Computed values

- surface dissociation step O2(ad) → 2 O(ad) on rhodium(111) with a pre-existing oxygen coverage of 9.9 atoms per nm², 1.01 nm² cell: rev-vdW-DF2 (remark: this method missed its lab check on clean surfaces' barriers; the layer rearranges into a higher form than its reference, and a lower one may exist; the search may have missed a lower arrangement of the layer) activation barrier from the adsorbed reactant 0.58 eV, reverse activation barrier from the separately adsorbed products 1.79 eV, energy of the transition state less that on the clean surface, both relative to the gas 1.78 eV
- amorphous In-Ga oxide (In:Ga = 3:1), O atom (bonded to 2 In and 1 Ga; 3.44 Å from the defect) at an O vacancy (charge +2; the missing O was bonded to 4 In; nearest metals In at 2.0 Å, In at 2.2 Å, In at 2.3 Å, In at 3.0 Å and Ga at 3.2 Å): DFT (r2SCAN) (remark: such values missed their lab check; a learned potential made the glass) quadrupole coupling C_Q of ¹⁷O -4.02 MHz, field-gradient asymmetry η 0.56
- amorphous ternary oxide containing indium and zinc in a mole ratio of 1 to 3, O atom (bonded to 1 In and 3 Zn; 2.72 Å from the defect) at an O vacancy holding one H (charge +1; as H on metal; the missing O was bonded to 2 In and 2 Zn; nearest metals In at 2.1 Å, Zn at 2.2 Å, In at 2.5 Å, Zn at 2.7 Å and Zn at 2.7 Å): HSE06 on r²SCAN geometries (remark: such values missed their lab check; a learned potential made the glass) quadrupole coupling C_Q of ¹⁷O 3.10 MHz
- zirconium disilicide (ZrSi2) [No. 63], zirconium on the silicon site (ZrSi), the 4c Si site whose nearest neighbor is Si at 2.60 Å: r²SCAN + defect scattering theory (remark: not checked against measurements) residual resistivity in the dilute limit (averaged over directions) 91.9 μΩ cm per at.%, residual resistivity in the dilute limit (along a) 56.4 μΩ cm per at.%, residual resistivity in the dilute limit (along b) 177 μΩ cm per at.%, residual resistivity in the dilute limit (along c) 41.8 μΩ cm per at.%
- amorphous ternary oxide containing indium and zinc in a mole ratio of 1 to 2, O atom (bonded to 4 Zn; 3.56 Å from the defect) at an O vacancy (charge 0; the missing O was bonded to 2 In and 2 Zn; nearest metals Zn at 1.7 Å, In at 1.8 Å, In at 2.1 Å, Zn at 2.9 Å and Zn at 3.5 Å): LAK on r²SCAN geometries (remark: such values missed their lab check; a learned potential made the glass; it may ionize in a larger cell) quadrupole coupling C_Q of ¹⁷O -0.69 MHz
- gas-phase reaction AlCl2(O2CH) → AlHCl2 + CO2: ωB97M(2)//PBE0-D3(BJ) (remark: not checked against measurements) reaction enthalpy at 298 K 169.3 kJ/mol
- Hf(N(CH3)2) adsorbed on Si-terminated HfSi(210) (axes b < c < a): rev-vdW-DF2 (remark: this method missed its lab check) formation energy (against Hf(s), CH4(g), NH3(g) and H2(g)) 1.38 eV
- bare cubic TaN(100), distorted, reaction MoF6 → MoF5* + F*, 1.54 nm² cell: r²SCAN+rVV10 (remark: this method missed its lab check on barriers; a lower path may exist; a structure isn't fully relaxed; the ideal slab's distortion is peculiar to this cell) activation barrier (from the adsorbed state) 0.06 eV, transition-state energy (relative to the separated reactants) -5.82 eV
- model SiOCH: methylated a-SiO2, 2.8 Si-CH3 nm⁻², 1.4 OH nm⁻², chlorotrimethylsilane adsorbed, 1.45 nm² cell, gas at 10 Pa: transition-state theory on r²SCAN+rVV10 (remark: not checked against measurements; one patch of a glass that a learned potential made; the slab may have a lower form) log10 of the equilibrium fractional coverage by the intact molecule, ignoring reactions (250 °C) -7.1
- gaseous HfCpCl2⁻, singlet, anion of: dichloro(cyclopentadienyl)hafnium: B2GP-PLYP-D3(BJ)//ωB97X-D3(BJ) (remark: a ground state's spin is unsure) electronic energy of the triplet relative to the singlet 0.24 eV
- lanthanum-doped Hf0.5Zr0.5O2, monoclinic P21/c polymorph, 6.25% cation-site substitution, 1.56% of O sites vacant as compensation, clamped to the polar phase's (001) plane at +3% biaxial strain, in its own lowest orientation, one quasi-random Hf15Zr15La2O63 cell: HSE06 on r²SCAN+rVV10 geometries (remark: not checked against measurements) energy relative to the polar Pca21 film -90.1 meV per formula unit
- hydroxylated MgO(111) surface with 13.1 bridging OH groups per nm², C atom (in CH3O3S; bonded to 3 H and S) of the adsorbed product of the step OH* + MeSO3H → O3SMe* + H2O, coverage 1.09 per nm²: PBEsol ΔSCF on r²SCAN+rVV10 geometries (remark: not checked against measurements; the product may have lower forms) core-level C 1s binding-energy shift (relative to C bonded to 3 H and S in gaseous MeSO3H) -3.07 eV
- amorphous In-Ga-Zn oxide (In:Ga:Zn = 2:1:3), Zn atom (bonded to 4 O; 3.34 Å from the defect) at an O vacancy holding one H (charge -1; as H on metal; the missing O was bonded to 1 In, 2 Ga and 1 Zn; nearest metals Ga at 1.3 Å, In at 1.7 Å, Zn at 2.7 Å, Ga at 3.1 Å and Zn at 3.3 Å): DFT (r2SCAN) (remark: not checked against measurements; a learned potential made the glass; metals trap two of the electrons, and in HSE06 such forms are almost never as stable as charge +1; without the cell's charged background, about 0.2 eV higher per unit of positive charge; with the core hole its sign may differ) initial-state Zn 1s binding-energy shift (relative to its element's mean in the defect-free film) -0.28 eV, initial-state Zn 1s binding-energy shift (relative to the same atom without the defect) -0.15 eV
- InGaZnO4 in a low-density amorphous state at 5.24 g/cm³, 10 O atoms (those within 4 Å of the defect) at an O vacancy (charge +2; the missing O was bonded to 2 In and 1 Ga; nearest metals In at 2.4 Å, Ga at 2.5 Å, In at 2.6 Å, Ga at 3.2 Å and In at 3.4 Å): DFT (r2SCAN) (remark: not checked against measurements; a learned potential made the glass; without the cell's charged background, about 0.2 eV higher per unit of positive charge) mean initial-state O 1s binding-energy shift (relative to the same atoms without the defect) 0.58 eV
- conversion of cyclo[CCCHCHCHCH]* to cyclo[CCCCHCHCH]* + H* over Si-terminated t-WSi2(112) (t = tetragonal): r²SCAN+rVV10//rev-vdW-DF2 (remark: the same calculation in rev-vdW-DF2 missed its lab check; a much lower path may exist) activation barrier from the adsorbed reactant 1.46 eV
- a-InGaZnO (In:Ga:Zn = 5:1:6), O atom (bonded to 4 In; 2.48 Å from the defect) at an O vacancy (charge +2; the missing O was bonded to 4 In; nearest metals In at 1.8 Å, In at 2.2 Å, In at 2.2 Å, In at 2.8 Å and In at 3.6 Å): DFT (r2SCAN) (remark: such values missed their lab check; a learned potential made the glass; includes a lasting rearrangement of the glass) quadrupole coupling C_Q of ¹⁷O 2.99 MHz, field-gradient asymmetry η 0.88
- interstitial oxygen in amorphous indium gallium oxide (In:Ga = 1:5), at a site where it rests at charge 0 as a peroxide ion, with O bonded to Ga at 1.94 Å, Ga at 1.95 Å, and O bonded to Ga at 1.94 Å, Fermi level at the conduction band minimum, against ½O2: DFT (r2SCAN) (remark: a learned potential made the glass; not checked against measurements, and a related check on crystals missed; a single hole may be bound too weakly; one site in one model) formation energy (charge -1) 0.24 eV
- silyl-transfer reaction Ni(CH2CHCH2)2 + SiH4 → Ni(CH2CHCH2)(SiH3) + CH3CHCH2 in the gas phase: transition-state theory with Eckart tunneling on PBE0-D3(BJ)//ωB97X-D3(BJ) (remark: not checked against measurements) log10 of the rate constant in cm³ molecule⁻¹ s⁻¹ (100 °C, high-pressure limit) -21.1, log10 of the rate constant in cm³ molecule⁻¹ s⁻¹ (200 °C, high-pressure limit) -19.3, log10 of the rate constant in cm³ molecule⁻¹ s⁻¹ (300 °C, high-pressure limit) -18.1, log10 of the rate constant in cm³ molecule⁻¹ s⁻¹ (400 °C, high-pressure limit) -17.3
- coherent epitaxial Pt film on Au(100): rev-vdW-DF2 (remark: the same calculation in r2SCAN+rVV10 missed its lab check on wetting; the program warned about an electronic state) binding energy per atom of the first monolayer against free atoms (positive if bound) 5.18 eV
- a-InGaZnO (In:Ga:Zn = 3:1:2), O atom (bonded to 2 In and 2 Zn at 1.95 to 2.22 Å), defect-free, quenched sample 6: DFT (r2SCAN) (remark: such values missed their lab check; a learned potential made the glass; the sign means little, as η is near 1) quadrupole coupling C_Q of ¹⁷O 1.61 MHz, field-gradient asymmetry η 0.97
- α-Al2O3(0001) (initially bare) at a coverage of 7.3 HF/nm², removal of one surface atom as H2O(g), 1.37 nm² cell: rev-vdW-DF2//r²SCAN+rVV10 (remark: not checked against measurements; a rebuilt layer, which a real surface needn't reach; an upper bound) removal energy (at the easiest site found, with any ligands taken from the surface) 1.52 eV
- wolfram (W) [No. 229], diffusion of interstitial nitrogen, under 1 bar each of NH3 and H2, as if the solution stayed dilute and no compound formed: RPBE + harmonic transition-state theory on rescaled r²SCAN geometries and vibrations (remark: the same calculation in r2SCAN missed its lab check on diffusivities) log10 of the permeability in atoms/(m s) (100 °C) -17.2, log10 of the permeability in atoms/(m s) (400 °C) 1.0, log10 of the permeability in atoms/(m s) (800 °C) 9.7
- beta-trisilicon tetranitride, lead incorporated on the silicon sublattice (PbSi), net spin 0 μB at charge 0 and 1 μB at charge -1: DFT (r2SCAN) (remark: one charge is never the lowest (negative U); such barriers missed their lab check, and real ones can be far lower) classical capture barrier from the configuration-coordinate curves (electron capture at charge 0) 0.24 eV, Marcus capture barrier (electron capture at charge 0) 0.19 eV, classical capture barrier from the configuration-coordinate curves (hole capture at charge -1) 1.67 eV, Marcus capture barrier (hole capture at charge -1) 1.46 eV
- dissociation of adsorbed SiBrCl2 into SiCl2* and Br* on Si-terminated NbSi2(10-12): RPBE//rev-vdW-DF2 activation barrier from the adsorbed reactant 0.17 eV
- amorphous In-Ga oxide (In:Ga = 1:1), In atom (with a share of the trapped electrons; neighbours O at 2.08, 2.10 and 2.10 Å; nearest metal In at 2.83 Å; 3.16 Å from the defect) at an O vacancy holding one H (charge -1; as H on metal; the missing O was bonded to 2 In and 1 Ga; nearest metals Ga at 1.7 Å, In at 2.3 Å, In at 2.4 Å, Ga at 3.1 Å and In at 3.2 Å): r²SCAN ΔSCF (remark: not checked against measurements; a learned potential made the glass; metals trap two of the electrons, and in HSE06 such forms are almost never as stable as charge +1; without the cell's charged background, about 0.2 eV higher per unit of positive charge) core-level In 3d binding-energy shift (relative to its element's mean in the defect-free film) -0.31 eV
- clean Ge(100)-p(2×2) surface with asymmetric dimers, Mo atom (bonded to 2 O and 2 Cl, and to Ge of the surface) of intact adsorbed MoO2Cl2, coverage 0.78 per nm²: r²SCAN+rVV10 shortest bond length Mo-O 1.67 Å, longest bond length Mo-O 1.78 Å, shortest bond length Mo-Cl 2.29 Å, longest bond length Mo-Cl 2.53 Å, bond length Mo-Ge (to the surface) 2.75 Å, height above the adsorbate-free surface's top heavy atom 1.9 Å
- HfZrO4 [Pc], Mg on Hf's site, polar orthorhombic phase, Hf and Zr in alternate (001) planes, charge -1, spin 1/2, about C1 symmetry, nucleus: O with 2 Hf at 2.03 to 2.21 Å and 1 Zr at 2.17 Å, 2.6 Å from the atom with the most spin: hybrid DFT (HSE06) principal ¹⁷O hyperfine value (smallest in size) -1.37 MHz, principal ¹⁷O hyperfine value (middle in size) -1.58 MHz, principal ¹⁷O hyperfine value (largest in size) -37.7 MHz, core-polarization part of the isotropic ¹⁷O hyperfine coupling 10.1 MHz
- V_OH defect (one H inside an O vacancy) in a-In-Ga-Zn-O with In:Ga:Zn = 2:3:1, charge 0, with H bonded to In at 1.97 Å, In at 2.07 Å, and 2.40 Å from the nearest O: DFT (r2SCAN) (remark: a learned potential made the glass) Bader charge of H -0.41 e
- P42/nmc tetragonal HfO2 containing 12.5% cerium on the metal sites, clamped to the polar phase's (001) plane at 0% biaxial strain, in its own lowest orientation, one quasi-random Hf28Ce4O64 cell: r²SCAN+rVV10 (remark: the tetragonal cell is distorted, and is tetragonal only on average) mean Bader charge of Ce 2.41 e, mean Bader charge of Hf 2.73 e, mean Bader charge of O -1.35 e
- a free-standing (101) film of 4 cation layers cut from anatase (I41/amd) TiO2, 2×1 cell, with 2 NH3 taken up on each face per 39 Å² cell: PBEsol on r²SCAN+rVV10 geometries (remark: not checked against measurements; sensitive to the arrangement of H) magnitude of the difference between its faces' vacuum levels 0.01 eV
- bare GaAs(001)-β2(2×4), reaction H2(g) → H* + H* (dissociative adsorption) at the two atoms of one dimer (bare As and bare As), the dimer is a top one, 2.55 nm² cell: ωB97M-V//r²SCAN+rVV10 (remark: r2SCAN+rVV10 missed its lab check on barriers) activation barrier (from the adsorbed state) 3.08 eV, transition-state energy (relative to the separated reactants) 2.97 eV, reverse barrier 1.98 eV, overall barrier (largest rise from any state to a later one) 3.08 eV
- polar orthorhombic (Pca21) Hf0.5Zr0.5O2 with Be on 6.25% of the cation sites and compensating vacancies on 3.12% of the O sites, stress-free, one quasi-random Hf15Zr15Be2O62 cell: r²SCAN+rVV10 mean Bader charge of Be 1.76 e, mean Bader charge of Hf 2.72 e, mean Bader charge of Zr 2.69 e, mean Bader charge of O -1.37 e